Calculated properties

At the HSE06 level, BeSi(AsO4)2 (P-4, no. 81) shows a calculated minimum direct energy gap of 6.31 eV.